r2SCAN predicts that Ti3NbC2P2 in P3m1 has a real part of the dielectric constant at a wavelength of 633 nm of 5.5 and an imaginary permittivity ε″ at 633 nm of 19. r2SCAN shifted to the HSE06 gap gives Ca10V6O25 in P-3 a n_o(589 nm) of 1.99 and an index of refraction along c at a wavelength of 589 nm of 1.96. r2SCAN + spin-orbit coupling predicts that La4As2S9 in No. 60 has a valence-band spin splitting Δ_v of 0.00 meV, an α (VB spin splitting) of 0.00 eV Å, a SOC-induced conduction-band spin splitting of 0.00 meV and a spin-splitting coefficient α_CB of 0.00 eV Å. HSE06 predicts that C4H9FNO3P in No. 19 has a theoretical bandgap of 7.4 eV.